At the HSE06 level, CeTi2O5 (space group P-1) shows a calculated minimum direct band gap of 0.89 eV. According to r²SCAN, BaPdAuGaSn (space group P4/nmm) has an interband part of Im ε(ω) at a photon energy of 3 eV of 5.5 and an interband part of Im ε(ω) at a photon energy of 5 eV of 6.9. According to r2SCAN+rVV10, C10H10ClNO (space group P21) has a mean atoms-in-molecules (AIM) charge on C of 0.18 e, a mean atoms-in-molecules (AIM) charge on H of 0.15 e, a mean atoms-in-molecules (AIM) charge on O of -1.21 e, a mean atoms-in-molecules (AIM) charge on N of -1.31 e and a mean atoms-in-molecules (AIM) charge on Cl of -0.77 e. According to r²SCAN, Cs2NiFe(CN)6 (space group Fm-3m) has a first-neighbor distance r(C–N) of 1.17 angstrom, a first-neighbor distance r(Fe–C) of 1.88 angstrom, a first-neighbor distance r(Ni–N) of 2.06 angstrom and a first-neighbor distance r(Cs–N) of 3.64 angstrom. According to r²SCAN, Ca3ScGa4 (space group P4/mmm) has a V/N of 22.7 A^3/atom. According to r2SCAN + spin-orbit coupling, CsKHfO3 (space group Cmcm) has a valence-band spin splitting Δv of 0.00 meV, a VB spin-splitting coefficient α of 0.00 eV Å, a conduction-band spin splitting Δc of 0.00 meV and a coefficient α of the linear-in-k spin splitting in the conduction band of 0.00 eV Å. According to r2SCAN+U, Sr12Ti8O27 (space group P-1) has a V/N of 13.3 A^3/atom. According to r2SCAN+U, V4O3F9 (space group C2) has a m* of holes at 20° from the normal to (001) of 27 m_0 and an effective mass of holes in the b direction of 30 m_0. At the r²SCAN level, YScCmSbO7 (space group Imma) shows a largest spin magnetic moment in an atom-centered sphere of 6.40 μ_B, a splitting between spin-up and spin-down bands averaged over the top 1 eV of filled states of 0.026 eV, an avg. spin splitting (CBM to CBM + 1 eV) of 0.032 eV and a stabilization energy of the best altermagnetic state over the best competing magnetic state of -0.1 meV per magnetic atom. At the r2SCAN+rVV10 level, Cs2Pb2USe6 (space group C2/m) shows an EFG Vzz (Cs) of -9.16 ×10²¹ V/m², a ηQ(Cs) of 0.48, a Cs quadrupolar coupling constant CQ (absolute value) of 0.760 MHz, a highest Cs NQR frequency of 0.159 MHz, an EFG Vzz (Pb) of -4.10 ×10²¹ V/m² and a ηQ(Pb) of 0.58. According to r²SCAN, Ca2NiPtP2 (space group Pmc21) has an elastic constant C11 of 147 GPa, an elastic constant C12 of 41.5 GPa, an elastic constant C13 of 50.3 GPa, an elastic constant C22 of 244 GPa, an elastic constant C23 of 72.1 GPa and an elastic constant C33 of 195 GPa. At the r2SCAN+rVV10 level, Ba3Au4Sb2 (space group C2/m) shows a DOS at the Fermi level (SOC included) of 0.26 per eV per atom.